Simulation summary

| formula | theory | work of separation [J/m²] | shortest distance across [Å] | contact potential [eV] |
|---|---|---|---|---|
| HoHg (100) deposited on Ti$_2$AlC (0001), coincidence cell 2 | r2SCAN+rVV10 | 3.29 | 2.73 | -0.459 |